Computed values

Compound; System; Method; Remark; Result
gas-phase reaction TaCl3(OiPr)2 → TaCl2(OiPr)2 + Cl; -; a collision-limit estimate on CCSD(T)//PBE0-D3(BJ); not checked against measurements; "upper-limit estimate of log10(k∞ / s⁻¹) at T = 200 °C -27.2; upper-limit estimate of log10(k∞ / s⁻¹) at T = 300 °C -19.4; upper-limit estimate of log10(k∞ / s⁻¹) at T = 400 °C -13.9"
the gas-phase reaction GaH3(py) → GaH3 + pyridine; py: pyridine; a collision-limit estimate on ωB97M(2)//PBE0-D3(BJ); not checked against measurements; "upper-limit estimate of log10(k∞ / s⁻¹) at T = 200 °C 6.1; upper-limit estimate of log10(k∞ / s⁻¹) at T = 300 °C 8.0; upper-limit estimate of log10(k∞ / s⁻¹) at T = 400 °C 9.2"
gas-phase reaction SiEt2 → SiEt + Et; -; a collision-limit estimate on CCSD(T)//PBE0-D3(BJ); not checked against measurements; "upper-limit estimate of log10(k∞ / s⁻¹) at T = 200 °C -12.5; upper-limit estimate of log10(k∞ / s⁻¹) at T = 300 °C -6.8; upper-limit estimate of log10(k∞ / s⁻¹) at T = 400 °C -2.9"
gas-phase reaction InFCl2 → InCl2 + F; -; a collision-limit estimate on ωB97M(2)//PBE0-D3(BJ); not checked against measurements; "upper-limit estimate of log10(k∞ / s⁻¹) at T = 200 °C -31.4; upper-limit estimate of log10(k∞ / s⁻¹) at T = 300 °C -23.0; upper-limit estimate of log10(k∞ / s⁻¹) at T = 400 °C -17.1"
gas-phase reaction SnMe3(GeH3) → SnMe3 + GeH3; -; a collision-limit estimate on ωB97M-V//PBE0-D3(BJ); not checked against measurements; "upper-limit estimate of log10(k∞ / s⁻¹) at T = 200 °C -11.1; upper-limit estimate of log10(k∞ / s⁻¹) at T = 300 °C -6.0; upper-limit estimate of log10(k∞ / s⁻¹) at T = 400 °C -2.4"
the gas-phase reaction InMe(OMe)2 → InMe(OMe) + OMe; -; a collision-limit estimate on PBE0-D3(BJ); not checked against measurements; "upper-limit estimate of log10(k∞ / s⁻¹) at T = 200 °C -12.1; upper-limit estimate of log10(k∞ / s⁻¹) at T = 300 °C -6.7; upper-limit estimate of log10(k∞ / s⁻¹) at T = 400 °C -2.9"
gas-phase reaction GaF3(NH2Me) → GaF3 + MeNH2; -; a collision-limit estimate on ωB97M-V//PBE0-D3(BJ); not checked against measurements; "upper-limit estimate of log10(k∞ / s⁻¹) at T = 200 °C -0.6; upper-limit estimate of log10(k∞ / s⁻¹) at T = 300 °C 2.6; upper-limit estimate of log10(k∞ / s⁻¹) at T = 400 °C 4.8"
gas-phase reaction InF2Cl → InFCl + F; -; a collision-limit estimate on r²SCAN-D4//PBE0-D3(BJ); not checked against measurements; "upper-limit estimate of log10(k∞ / s⁻¹) at T = 200 °C -29.7; upper-limit estimate of log10(k∞ / s⁻¹) at T = 300 °C -21.5; upper-limit estimate of log10(k∞ / s⁻¹) at T = 400 °C -15.8"
the gas-phase reaction ZnMe(SiH3) → ZnMe + SiH3; -; a collision-limit estimate on r²SCAN-D4//PBE0-D3(BJ); not checked against measurements; "upper-limit estimate of log10(k∞ / s⁻¹) at T = 200 °C -12.8; upper-limit estimate of log10(k∞ / s⁻¹) at T = 300 °C -7.5; upper-limit estimate of log10(k∞ / s⁻¹) at T = 400 °C -3.9"
gas-phase reaction ZnCl(NHMe) → ZnCl + NHMe; -; a collision-limit estimate on CCSD(T)//PBE0-D3(BJ); not checked against measurements; "upper-limit estimate of log10(k∞ / s⁻¹) at T = 200 °C -17.6; upper-limit estimate of log10(k∞ / s⁻¹) at T = 300 °C -11.4; upper-limit estimate of log10(k∞ / s⁻¹) at T = 400 °C -7.1"
the gas-phase reaction MnCp(CO)2(py) → MnCp(CO)(py) + CO; py: pyridine; a collision-limit estimate on ωB97M(2)//PBE0-D3(BJ); "not checked against measurements; far from the other functionals; a ground state's spin is unsure"; "upper-limit estimate of log10(k∞ / s⁻¹) at T = 200 °C -10.0; upper-limit estimate of log10(k∞ / s⁻¹) at T = 300 °C -4.9; upper-limit estimate of log10(k∞ / s⁻¹) at T = 400 °C -1.3"
gas-phase reaction LaCl2Br → LaCl2 + Br; -; a collision-limit estimate on PBE0-D3(BJ); not checked against measurements; "upper-limit estimate of log10(k∞ / s⁻¹) at T = 200 °C -33.5; upper-limit estimate of log10(k∞ / s⁻¹) at T = 300 °C -24.8; upper-limit estimate of log10(k∞ / s⁻¹) at T = 400 °C -18.7"
gas-phase reaction MoF4 → MoF3 + F; -; a collision-limit estimate on PBE0-D3(BJ); not checked against measurements; "upper-limit estimate of log10(k∞ / s⁻¹) at T = 200 °C -30.7; upper-limit estimate of log10(k∞ / s⁻¹) at T = 300 °C -22.4; upper-limit estimate of log10(k∞ / s⁻¹) at T = 400 °C -16.5"
the gas-phase reaction GeMe(NMe2)3 → GeMe(NMe2)2 + NMe2; -; a collision-limit estimate on r²SCAN-D4//PBE0-D3(BJ); not checked against measurements; "upper-limit estimate of log10(k∞ / s⁻¹) at T = 200 °C -9.1; upper-limit estimate of log10(k∞ / s⁻¹) at T = 300 °C -3.9; upper-limit estimate of log10(k∞ / s⁻¹) at T = 400 °C -0.3"
gas-phase reaction Hf(NMe2)3(acac) → Hf(NMe2)3 + acac; acac: acetylacetonato; a collision-limit estimate on PBE0-D3(BJ); not checked against measurements; "upper-limit estimate of log10(k∞ / s⁻¹) at T = 200 °C -35.1; upper-limit estimate of log10(k∞ / s⁻¹) at T = 300 °C -25.3; upper-limit estimate of log10(k∞ / s⁻¹) at T = 400 °C -18.4"
gas-phase reaction SnCl4(SMe2) → SnCl4 + Me2S; -; a collision-limit estimate on ωB97M(2)//PBE0-D3(BJ); "not checked against measurements; at the collision or kT/h limit"; upper-limit estimate of log10(k∞ / s⁻¹) at T = 300 °C 13.1
gas-phase reaction Ru(dmamp)2 → Ru(dmamp) + dmamp; dmamp: 1-dimethylamino-2-methyl-2-propoxo; a collision-limit estimate on ωB97M-V//PBE0-D3(BJ); "not checked against measurements; a ground state's spin is unsure"; "upper-limit estimate of log10(k∞ / s⁻¹) at T = 200 °C -34.0; upper-limit estimate of log10(k∞ / s⁻¹) at T = 300 °C -24.2; upper-limit estimate of log10(k∞ / s⁻¹) at T = 400 °C -17.4"
gas-phase reaction Rh(C5Me5)(CO)2 → Rh(C5Me5)(CO) + CO; -; a collision-limit estimate on ωB97M(2)//PBE0-D3(BJ); "not checked against measurements; a ground state's spin is unsure"; "upper-limit estimate of log10(k∞ / s⁻¹) at T = 200 °C -7.3; upper-limit estimate of log10(k∞ / s⁻¹) at T = 300 °C -2.8; upper-limit estimate of log10(k∞ / s⁻¹) at T = 400 °C 0.3"
gas-phase reaction MgCl(NMe2) → MgCl + NMe2; -; a collision-limit estimate on CCSD(T)//PBE0-D3(BJ); not checked against measurements; "upper-limit estimate of log10(k∞ / s⁻¹) at T = 200 °C -13.0; upper-limit estimate of log10(k∞ / s⁻¹) at T = 300 °C -7.5; upper-limit estimate of log10(k∞ / s⁻¹) at T = 400 °C -3.7"
gas-phase reaction MnI(CO)5 → Mn(CO)5 + I; -; a collision-limit estimate on ωB97M-V//PBE0-D3(BJ); not checked against measurements; "upper-limit estimate of log10(k∞ / s⁻¹) at T = 200 °C -7.3; upper-limit estimate of log10(k∞ / s⁻¹) at T = 300 °C -3.1; upper-limit estimate of log10(k∞ / s⁻¹) at T = 400 °C -0.1"
gas-phase reaction SiEt(NMe2)3 → Si(NMe2)3 + Et; -; a collision-limit estimate on ωB97M-V//PBE0-D3(BJ); not checked against measurements; "upper-limit estimate of log10(k∞ / s⁻¹) at T = 200 °C -20.9; upper-limit estimate of log10(k∞ / s⁻¹) at T = 300 °C -13.6; upper-limit estimate of log10(k∞ / s⁻¹) at T = 400 °C -8.6"
gas-phase reaction Pt(triaz)2 → Pt(triaz) + triaz; triaz: 1,3-diisopropyltriazenido; a collision-limit estimate on PBE0-D3(BJ); not checked against measurements; "upper-limit estimate of log10(k∞ / s⁻¹) at T = 200 °C -25.0; upper-limit estimate of log10(k∞ / s⁻¹) at T = 300 °C -16.7; upper-limit estimate of log10(k∞ / s⁻¹) at T = 400 °C -10.9"
gas-phase reaction Hf(nPr)(NMe2)3 → Hf(NMe2)3 + nPr; -; a collision-limit estimate on r²SCAN-D4//PBE0-D3(BJ); not checked against measurements; "upper-limit estimate of log10(k∞ / s⁻¹) at T = 200 °C -11.5; upper-limit estimate of log10(k∞ / s⁻¹) at T = 300 °C -6.0; upper-limit estimate of log10(k∞ / s⁻¹) at T = 400 °C -2.2"
gas-phase reaction ReCl5 → ReCl4 + Cl; -; a collision-limit estimate on CCSD(T)//PBE0-D3(BJ); "not checked against measurements; a ground state's spin is unsure"; "upper-limit estimate of log10(k∞ / s⁻¹) at T = 200 °C -10.6; upper-limit estimate of log10(k∞ / s⁻¹) at T = 300 °C -5.8; upper-limit estimate of log10(k∞ / s⁻¹) at T = 400 °C -2.4"
gas-phase reaction ZnCl2(py) → ZnCl2 + pyridine; py: pyridine; a collision-limit estimate on ωB97M-V//PBE0-D3(BJ); not checked against measurements; "upper-limit estimate of log10(k∞ / s⁻¹) at T = 200 °C 5.8; upper-limit estimate of log10(k∞ / s⁻¹) at T = 300 °C 7.8; upper-limit estimate of log10(k∞ / s⁻¹) at T = 400 °C 9.3"
gas-phase reaction [SnI2]2 → 2 SnI2; -; a collision-limit estimate on ωB97M-V//PBE0-D3(BJ); not checked against measurements; "upper-limit estimate of log10(k∞ / s⁻¹) at T = 200 °C 7.1; upper-limit estimate of log10(k∞ / s⁻¹) at T = 300 °C 9.3; upper-limit estimate of log10(k∞ / s⁻¹) at T = 400 °C 10.8"
gas-phase reaction WOF4(PMe3) → WOF4 + PMe3; -; a collision-limit estimate on ωB97M(2)//PBE0-D3(BJ); not checked against measurements; "upper-limit estimate of log10(k∞ / s⁻¹) at T = 200 °C 6.6; upper-limit estimate of log10(k∞ / s⁻¹) at T = 300 °C 8.5; upper-limit estimate of log10(k∞ / s⁻¹) at T = 400 °C 9.8"
gas-phase reaction Si(nBu)Cl3 → SiCl3 + nBu; -; a collision-limit estimate on r²SCAN-D4//PBE0-D3(BJ); not checked against measurements; "upper-limit estimate of log10(k∞ / s⁻¹) at T = 200 °C -17.8; upper-limit estimate of log10(k∞ / s⁻¹) at T = 300 °C -11.1; upper-limit estimate of log10(k∞ / s⁻¹) at T = 400 °C -6.4"
gas-phase reaction ZnH(CF3) → ZnH + CF3; -; a collision-limit estimate on CCSD(T)//PBE0-D3(BJ); not checked against measurements; "upper-limit estimate of log10(k∞ / s⁻¹) at T = 200 °C -17.4; upper-limit estimate of log10(k∞ / s⁻¹) at T = 300 °C -11.3; upper-limit estimate of log10(k∞ / s⁻¹) at T = 400 °C -7.1"
gas-phase reaction RuCpH(CO)2 → RuH(CO)2 + Cp; -; a collision-limit estimate on ωB97M-V//PBE0-D3(BJ); "not checked against measurements; unsure, as CCSD(T) disagrees"; "upper-limit estimate of log10(k∞ / s⁻¹) at T = 200 °C -28.3; upper-limit estimate of log10(k∞ / s⁻¹) at T = 300 °C -19.8; upper-limit estimate of log10(k∞ / s⁻¹) at T = 400 °C -13.7"
gas-phase reaction W(iBu)Cl5 → WCl5 + iBu; -; a collision-limit estimate on ωB97M-V//PBE0-D3(BJ); "not checked against measurements; spin-orbit coupling is treated only roughly; at the collision or kT/h limit"; upper-limit estimate of log10(k∞ / s⁻¹) at T = 400 °C 13.1
gas-phase reaction Ga(tBu)Cl2 → GaCl2 + tBu; -; a collision-limit estimate on PBE0-D3(BJ); not checked against measurements; "upper-limit estimate of log10(k∞ / s⁻¹) at T = 200 °C -8.5; upper-limit estimate of log10(k∞ / s⁻¹) at T = 300 °C -3.6; upper-limit estimate of log10(k∞ / s⁻¹) at T = 400 °C -0.2"